Computed values

formula	system	functional	remark	result
V_O + N near the interface of a-Al2O3 on a-InGaZnO4	a-InGaZnO4 side of interface 1, d = 6.4 Å	HSE06	one site in one model	net spin moment of the cell at charge +2 1 μ_B; d(N–O), shortest bond of the N atom, q = +2 1.32 Å; IAO partial charge on N (charge state +2) -0.51 e; largest atomic Hirshfeld spin population, on N, charge state +2 0.60 μ_B
SiO2 on a Si(001) substrate (model #3)	Si dangling bond (backed by three Si, a centre of the Pb family) with added Cl near the interface, 0.9 Å on the silicon side of interface no. 1	HSE06	one site in one model	net spin moment of the cell at charge 0 0.00 μ_B; d(Cl–Si), shortest bond of the Cl atom, q = 0 2.072 Å; IAO partial charge on Cl (charge state 0) -0.27 e
an O vacancy with added N near the interface of amorphous SiO2 on amorphous InGaZnO4	6.4 Å into the amorphous InGaZnO4 from interface 1	HSE06	one site in one model	net spin moment of the cell at charge +2 1 μ_B; d(N–O), shortest bond of the N atom, q = +2 1.334 Å; IAO partial charge on N (charge state +2) -0.30 e; largest atomic Hirshfeld spin population, on N, charge state +2 0.61 μ_B
extra carbon atom in an interstitial position near the SiO2/SiC(11-20) boundary (4H polytype)	defect bonded to 1 O and 1 Si at q = +2 and to 1 O and 2 Si at q = -2, located in amorphous SiO2 2.2 Å from interface 1	HSE06	one site in one model	net spin moment of the cell at charge +1 1 μ_B; d(C–O), shortest bond of the C atom, q = +1 1.163 Å; IAO partial charge on C (charge state +1) -0.01 e; largest atomic Hirshfeld spin population, on O, charge state +1 0.36 μ_B